Calculated properties

TASK on r2SCAN geometries predicts that InGaZnO4 (R3m) with V on 11.1% of the Ga sites (1.4×10²¹ cm⁻³) (crystal with Ga and Zn in separate layers, periodic array of neutral dopants, at the undoped r2SCAN lattice, site symmetry m, no spin-orbit coupling) (remark: not checked against measurements; another form is close in energy, and other methods may prefer it) has a V character of the CBM of 0.7 % and a conduction band edge spin splitting (minority minus majority) of 0.025 eV.